First-principles data

compound, space group, method, optical reflectivity R at 450 nm [%], optical reflectivity R at 550 nm [%], optical reflectivity R at 633 nm [%], optical reflectivity R at 650 nm [%]
tetragonal Ir2 Sn2 Sr1, P4/nmm, DFT-r2SCAN, 47, 54, 57, 59
tetragonal Mg1 Ru2 Zr3, P4/mmm, DFT-r2SCAN, 47, 55, 62, 62
Ni3IrGa4, I4/mmm, DFT-r2SCAN, 44, 46, 47, 48
Sc6Ni2Ge, Immm, DFT-r2SCAN, 47, 51, 51, 52